V$_{2}$SrO$_{5}$ (P2$_{1}$/m, monoclinic), neutral vacancy on the O sublattice (next to 1 V), simulation box of 32 atoms by r2SCAN → total spin moment m$_{s}$ of the cell 2 Bohr magnetons, maximum spin magnetic moment on a single atom 1.864 Bohr magnetons
SnPbLi$_{2}$S$_{2}$Se$_{2}$ (C2, monoclinic), neutral vacancy on the S sublattice, 32-atom supercell, referenced to the pure elements by r2SCAN+rVV10 → E$_{form}$ 1.77 eV
cesium trifluorostannate(010) surface (Pnma, orthorhombic), 6.8 Å thick film by PBEsol → mean nearest-neighbour distance 2.250 Å, film thickness measured between the outermost atomic centers 4.424 Å, min. internuclear distance 2.020 Å
Sc2LiAlGa (Pmc21) by r2SCAN → density 3.261 g/cm3, mean nearest-neighbour distance 2.720 Å, length of lattice vector a 4.184 Å, b-axis lattice constant 6.870 Å, c-axis lattice parameter 6.858 Å, average distance from Ga to its 9 nearest neighbors 2.810 Å
L12 PtNi3 (Pm-3m), V substituting for Ni, 1 in 24 by r2SCAN (remark: doubtful) → electronic density of states near the Fermi level (within about 0.4 eV) 1.122 states/eV per atom, degree of spin polarisation around E$_{F}$ -67.16 %, maximum spin magnetic moment on a single atom 0.970 Bohr magnetons
TiW2 (I4/mmm), neutral Ti vacancy, 27-atom cell by r2SCAN → average nearest-neighbor outward relaxation at the defect site -0.084 Å, largest host-atom relaxation distance 0.084 Å
PdRb$_{2}$O$_{2}$(010) surface (Immm, orthorhombic), 12.3 Å thick film by PBEsol → electron affinity χ 1.68 eV
diiron trioxide (R$\bar{3}$c, rhombohedral), substitutional Ru impurity at the Fe site, 1-in-16 replacement by PBEsol → electronic density of states near the Fermi level (within about 0.4 eV) 0.758 states/eV per atom, degree of spin polarisation around E$_{F}$ -71.49 %, total spin moment m$_{s}$ of the cell 16 Bohr magnetons, maximum spin magnetic moment on a single atom 0.937 Bohr magnetons
CuRuCaSi$_{2}$(100) surface (I$\bar{4}$m2, tetragonal), 11.9 Å thick film by HSE06 → work function 3.95 eV
PdSbF6 (Fm-3m) by HSE06 (remark: doubtful: the run may have ended in a false, metastable or unconverged electronic or spin state) → electronic density of states near the Fermi level (within about 0.4 eV) 0.454 states/eV per atom
MgCd2Se3 (Imm2), (010) surface, 19.2 Å film by HSEsol → ionization potential 6.60 eV
NbBiBa$_{2}$O$_{6}$ (I4/m, tetragonal), neutral Nb-on-Bi antisite defect, simulation box of 40 atoms by r2SCAN+SOC → total spin moment m$_{s}$ of the cell 1.961 Bohr magnetons, maximum spin magnetic moment on a single atom 0.994 Bohr magnetons, maximum magnitude of the site-projected orbital moment 0.162 Bohr magnetons
PtCoSe$_{4}$ (P2/m, monoclinic), two-dimensional structure, 3-layer slab by r2SCAN → work function 5.73 eV
CsCl-type CdLu (Pm$\bar{3}$m, cubic) by PBEsol → ΔH$_{f}$ -0.30 eV/atom
LaY2Ni4Zn2 (C2/m), Gd substituting for La, 1 in 4 by MACE-MPA-0 (machine-learned potential) → ΔE$_{sub}$ 0.02 eV
W$_{6}$Ta (I4/mmm, tetragonal) by LDA → electronic density of states near the Fermi level (within about 0.2 eV) 0.350 states/eV per atom
In$_{3}$Cu$_{8}$Hf (P3m1, trigonal), neutral vacancy on the Cu sublattice (site 1 of 4), simulation box of 36 atoms by r2SCAN+SOC → electronic density of states near the Fermi level (within about 0.4 eV) 0.322 states/eV per atom
ordered Sn$_{0.5}$Ge$_{0.5}$Te(100) surface (Fdd2, orthorhombic), 15.1 Å thick film by LDA → ionization potential 4.78 eV
MgAu2Al (I4/mmm) by HSE06 (remark: doubtful: it includes the strain energy of another functional's geometry) → formation energy referenced to the I4/mmm phases of Mg$_{3}$Al and Au$_{3}$Al -341.1 meV per atom
Al$_{3}$Ni$_{2}$Ru(101) surface (P4/mmm, tetragonal), 5.6 Å thick film by PET-OMat-S (machine-learned potential) → surface energy σ 2.28 J/m^2
ZnGdPO(11$\bar{2}$0) surface (R$\bar{3}$m, rhombohedral), 7.8 Å thick film by PBEsol → maximum spin magnetic moment on a single atom 6.816 Bohr magnetons
PdNb2Te6 (C2/m), sheet, 2 layers by rVV10 → cleaving energy 0.48 J/m^2
CoSc$_{2}$Mg$_{2}$(001) surface (I4/mmm, tetragonal), 10.0 Å thick film by HSE06 → work function 3.31 eV
V$_{2}$TiC (Cmcm, orthorhombic) by r2SCAN → volume 11.5 Å^3/atom